Calculated properties

Compound  Space group  Case  Functional  Remark  Result
ruthenium aluminide (RuAl)  Pm-3m  (110)[1-11] shear loading, all other σ<sub>ij</sub> = 0  r²SCAN  -  E<sub>strain</sub> at shear strain γ = 1.4% 0.8 meV/atom; E<sub>strain</sub> at shear strain γ = 3.5% 5.2 meV/atom; E<sub>strain</sub> at shear strain γ = 7% 20.7 meV/atom; E<sub>strain</sub> at shear strain γ = 10.5% 46.4 meV/atom; E<sub>strain</sub> at shear strain γ = 14% 81.6 meV/atom; E<sub>strain</sub> at shear strain γ = 17.5% 125.3 meV/atom
reaction Ni(acac)* → Ni(CH3C(O)CHC(CH2)O)* + H* on Ni/Si-terminated NiSi(010) (axes b < a < c)  -  acac: acetylacetonate  harmonic transition-state theory on r²SCAN+rVV10//rev-vdW-DF2  the same calculation in rev-vdW-DF2 missed its lab check on barriers  log10 k<sub>fwd</sub> (s⁻¹) at 200 °C 5.6; log10 k<sub>fwd</sub> (s⁻¹) at 300 °C 7.1; log10 k<sub>fwd</sub> (s⁻¹) at 400 °C 8.1; 300 °C reverse rate constant per site at unit coverages, log10(k/s⁻¹) -0.1
zinc-blende boron arsenide  -  As-site S (S<sub>As</sub>)  r²SCAN  -  Q<sub>Bader</sub>(S), q = +1 -1.11 e; Q<sub>Bader</sub>(S), q = 0 -1.09 e
regular Si-Si bond with added 2 H near the interface of SiO2 on Si(001) (model 2)  -  1.9 Å on the silicon side of interface no. 1  HSE  one site in one model; shallow levels aren't counted; the defect moves or rebonds away from this site  thermodynamically stable charge state across the entire band gap of Si 0.00 e